Calculated properties

[r2SCAN with HSE06's shift] amorphous LaHfON (24.8 at.% La, 16.5 at.% Hf, 35.8 at.% O and 22.9 at.% N) (remark: a learned potential made the glass): calculated Tauc-plot optical bandgap = 3.24 eV, n(633 nm) = 2.316
[r2SCAN with HSE06's shift] amorphous hafnium zirconium tantalum silicon oxide (Zr/(Hf+Zr+Ta+Si) = 0.3, Ta/(Hf+Zr+Ta+Si) = 0.28, Si/(Hf+Zr+Ta+Si) = 0.12) (remark: a learned potential made the glass): calculated Tauc-plot optical bandgap = 4.97 eV, n(633 nm) = 2.050
[r2SCAN with HSE06's shift] amorphous aluminum silicon boron calcium oxide (Si/(Al+Si+B+Ca) = 0.25, B/(Al+Si+B+Ca) = 0.19, Ca/(Al+Si+B+Ca) = 0.14) (remark: a learned potential made the glass): calculated Tauc-plot optical bandgap = 6.47 eV, n(633 nm) = 1.582
[r2SCAN with HSE06's shift] amorphous Si85Mg15 oxynitride with 19% N (remark: a learned potential made the glass): calculated Tauc-plot optical bandgap = 6.07 eV, n(633 nm) = 1.602
[r2SCAN with HSE06's shift] amorphous Si–Se–S (15 at.% Si, 71 at.% Se and 14 at.% S) (remark: a learned potential made the glass; this method failed a lab check: Tauc gap, between like materials): calculated Tauc-plot optical bandgap = 1.67 eV
[r2SCAN with HSE06's shift] amorphous tantalum lead oxide (Pb/(Ta+Pb) = 0.4) (remark: a learned potential made the glass): calculated Tauc-plot optical bandgap = 4.22 eV, n(633 nm) = 2.176
[r2SCAN with HSE06's shift] amorphous hafnium tantalum oxide (Ta/(Hf+Ta) = 0.22) (remark: a learned potential made the glass): calculated Tauc-plot optical bandgap = 4.99 eV, n(633 nm) = 2.098
[r2SCAN with HSE06's shift] amorphous Ge–Sb–Se (13 at.% Ge, 48 at.% Sb and 39 at.% Se) (remark: a learned potential made the glass; this method failed a lab check: Tauc gap, between like materials): calculated Tauc-plot optical bandgap = 0.397 eV